DFT results

GGA-PBEsol predicts that wurtzite AlN with Sc on 27.1% of the cation sites ((0001) film at -1% biaxial strain, one quasi-random Al35Sc13N48 cell, single domain) (remark: not checked against measurements) has a piezoelectric constant e33 of 2.02 C/m², a piezoelectric constant e31 of -0.76 C/m², a piezoelectric constant e15 of -0.35 C/m² and a piezoelectric modulus e31,f of a laterally clamped film of -1.84 C/m².
DFT-LDA gives wurtzite GaN with silicon substituted on 12.5% of cation sites and a compensating cation-vacancy concentration of 4.17% of cation sites (zero pressure, one Ga40Si6N48 SQS, single-domain state) (remark: not checked against measurements) a piezoelectric constant e33 of 0.87 C/m², a piezoelectric constant e31 of -0.42 C/m², a piezoelectric constant e15 of -0.32 C/m² and a piezoelectric modulus e31,f of a laterally clamped film of -0.63 C/m².
DFT-LDA gives wurtzite-type GaN with scandium substituted on 12.5% of the cation sites (zero pressure, one Ga42Sc6N48 SQS, single-domain state) (remark: not checked against measurements) a piezoelectric constant e33 of 1.11 C/m², a piezoelectric constant e31 of -0.51 C/m², a piezoelectric constant e15 of -0.31 C/m² and a piezoelectric modulus e31,f of a laterally clamped film of -0.89 C/m².
DFT-LDA gives layer-doped Pca21 HfO2 (Y cation fraction 12.5%, adjacent cation planes parallel to the ab plane filled in succession, charge compensated by vacancies on 3.12% of the O sublattice) (0 GPa, relaxed Hf28Y4O62 supercell, single domain, 1-axis on the long axis, 3-axis on the polarization vector as defined from cubic fluorite) (remark: not checked against measurements; a more distorted form of the stress-free polar phase is lower) a piezoelectric constant e33 of -1.20 C/m², a piezoelectric constant e31 of -0.77 C/m², a piezoelectric constant e32 of -0.99 C/m², a piezoelectric constant e15 of 0.02 C/m² and a piezoelectric constant e24 of 0.65 C/m².
r²SCAN predicts that GaN (wurtzite), Sr content 25% and Hf content 25% of cation sites (zero pressure, one Ga24Sr12Hf12N48 SQS, single-domain state) (remark: not checked against measurements) has a piezoelectric constant e33 of 1.51 C/m², a piezoelectric constant e31 of -0.41 C/m², a piezoelectric constant e15 of -0.26 C/m² and a piezoelectric modulus e31,f of a laterally clamped film of -1.27 C/m².
r²SCAN gives wurtzite-type Al0.83Sc0.17N with gadolinium substituted on 4.17% of the cation sites (zero pressure, one Al38Sc8Gd2N48 SQS, single-domain state) (remark: not checked against measurements) a piezoelectric constant e33 of 1.84 C/m², a piezoelectric constant e31 of -0.65 C/m², a piezoelectric constant e15 of -0.31 C/m² and a piezoelectric modulus e31,f of a laterally clamped film of -1.45 C/m².
DFT-LDA gives hexagonal wurtzite AlN containing yttrium on 25% of cation sites, arranged as whole columns along [0001] (fully relaxed Al36Y12N48 supercell, single-domain) (remark: not checked against measurements) a piezoelectric constant e33 of 1.99 C/m², a piezoelectric constant e31 of -0.73 C/m², a piezoelectric constant e15 of -0.46 C/m² and a piezoelectric modulus e31,f of a laterally clamped film of -1.54 C/m².
r2SCAN+rVV10 predicts that polar orthorhombic (Pca21) HfO2 with Ca on 6.25% of the cation sites and compensating vacancies on 3.12% of the O sites ((001) film at -2% biaxial strain, one quasi-random Hf30Ca2O62 cell, single domain, axis 1 the long one and 3 along the polarization as counted from fluorite) (remark: not checked against measurements) has a piezoelectric constant e33 of -0.70 C/m², a piezoelectric constant e31 of -0.44 C/m², a piezoelectric constant e32 of -1.50 C/m², a piezoelectric constant e15 of 0.03 C/m² and a piezoelectric constant e24 of 0.64 C/m².